Formula  Symmetry  System  Method  Remark  Result
theta-Al₂Cu  -  Pt replacing Cu, dopant: Pt, 25%  r2SCAN  -  density of states N(E) averaged over approximately E_F ± 0.4 eV 0.307 states/eV per atom
ordered RuCl₁.₅Br₁.₅  Amm2, No. 38  neutral missing Br atom (site 2 of 2), 32 atoms/cell  LDA  doubtful: the average over energy may be far from the value at the Fermi level itself, and can even change the other way  density of states N(E) averaged over approximately E_F ± 0.4 eV 0.704 states/eV per atom
Mo  Im-3m  -  SCAN  -  density of states N(E) averaged over approximately E_F ± 0.4 eV 0.592 states/eV per atom
ordered In₀.₅Al₀.₅P₀.₅Sb₀.₅  R3m, No. 160  -  PBEsol  -  density of states N(E) averaged over approximately E_F ± 0.4 eV 0.113 states/eV per atom
In2Ga4AsSb5  Pm  -  r2SCAN+SOC  -  density of states N(E) averaged over approximately E_F ± 0.4 eV 0.047 states/eV per atom
InAl₃C₃  P-6m2, No. 187  Sn replacing Al (4-fold site), dopant: Sn, 8.33%  r2SCAN  -  density of states N(E) averaged over approximately E_F ± 0.4 eV 0.179 states/eV per atom
PtPd₃Ge₄  Cmc2₁, No. 36  -  r2SCAN  -  density of states N(E) averaged over approximately E_F ± 0.4 eV 0.271 states/eV per atom
In₂GaSb₃  P3m1, No. 156  neutral missing Ga atom, 24 atoms/cell  PBE  doubtful  density of states N(E) averaged over approximately E_F ± 0.4 eV 0.336 states/eV per atom
Ba₂TiRuO₆  P4/mmm, No. 123  -  vdW-DF-cx  -  density of states N(E) averaged over approximately E_F ± 0.4 eV 0.356 states/eV per atom; spin polarization P close to the Fermi level 4.42 %; maximum atom-resolved spin moment 0.395 Bohr magnetons
SnSi₅C₃Ge₃  P1, No. 1  -  PBE  -  density of states N(E) averaged over approximately E_F ± 0.4 eV 0.132 states/eV per atom
PtNiCuAl3  P4mm  -  PBEsol  -  density of states N(E) averaged over approximately E_F ± 0.4 eV 0.304 states/eV per atom
IrPtSi2  Pmn21  (100) surface, 3.5 Å film  r2SCAN+rVV10  -  density of states N(E) averaged over approximately E_F ± 0.4 eV 0.556 states/eV per atom
TaWAl₁₀  P312, No. 149  -  PBEsol  doubtful  density of states N(E) averaged over approximately E_F ± 0.4 eV 0.283 states/eV per atom
WVSe₂S₂  -  two-dimensional structure  PBE  doubtful  density of states N(E) averaged over approximately E_F ± 0.4 eV 0.501 states/eV per atom
BaZrTe₆  Amm2, No. 38  neutral missing Te atom (site 1 of 6), 32 atoms/cell  PBE+D3(BJ)  -  density of states N(E) averaged over approximately E_F ± 0.4 eV 0.386 states/eV per atom
ZnBi  Pbca  -  PBEsol  -  density of states N(E) averaged over approximately E_F ± 0.4 eV 0.142 states/eV per atom
W2MoSi6  Fmmm  neutral Si vacancy (next to 1 Mo, 5 Si and 4 W), 27-atom cell  PBE  -  density of states N(E) averaged over approximately E_F ± 0.4 eV 0.353 states/eV per atom
Ta₃HfTi₄Si₈  Pmm2, No. 25  -  PBE  -  density of states N(E) averaged over approximately E_F ± 0.4 eV 0.597 states/eV per atom
SrAu₅  P6/mmm, No. 191  Cs replacing Sr, dopant: Cs, 25%  r2SCAN  -  density of states N(E) averaged over approximately E_F ± 0.4 eV 0.334 states/eV per atom
HfMo2  Fd-3m  Sc substituting for Hf, 12.5% Sc  WC  -  density of states N(E) averaged over approximately E_F ± 0.4 eV 0.635 states/eV per atom
TaVSe8  P422  -  RPBE  -  density of states N(E) averaged over approximately E_F ± 0.4 eV 0.275 states/eV per atom; spin polarization P close to the Fermi level 6.07 %; maximum atom-resolved spin moment 0.851 Bohr magnetons
TaMo₃S₆Se₂  Pm, No. 6  -  optB88-vdW  doubtful  density of states N(E) averaged over approximately E_F ± 0.4 eV 0.256 states/eV per atom
AuBeSb  Cmc2₁, No. 36  neutral antisite Au on the Sb sublattice, 24 atoms/cell  PBEsol  -  density of states N(E) averaged over approximately E_F ± 0.4 eV 0.210 states/eV per atom
γ-brass Au₅Cd₈  -  Ga replacing Au (13-fold site), 1-in-10 replacement  PBE  doubtful  density of states N(E) averaged over approximately E_F ± 0.4 eV 0.210 states/eV per atom